When an O vacancy (charge +1; the missing O was bonded to 2 Ga and 2 Zn; nearest metals Ga at 1.6 Å, Zn at 1.9 Å, Zn at 2.4 Å, Ga at 2.4 Å and Zn at 3.5 Å) in amorphous-phase InGaZnO4 is calculated with HSE06 (remark: not checked against measurements; a learned potential made the glass), the energy relative to the mean of the two neighbouring charge states (positive if this form is never stable) is 1.37 eV.

We ran HSE06 on an O vacancy holding two H (charge +1; as two H on metals; the missing O was bonded to 2 Ga and 2 Zn; nearest metals Ga at 2.2 Å, Zn at 2.4 Å, Ga at 2.4 Å, Zn at 2.6 Å and Ga at 3.6 Å) in amorphous gallium-zinc oxide (2:1 Ga:Zn) (remark: not checked against measurements; a learned potential made the glass) and found that its energy relative to the mean of the two neighbouring charge states (positive if this form is never stable) is 2.20 eV.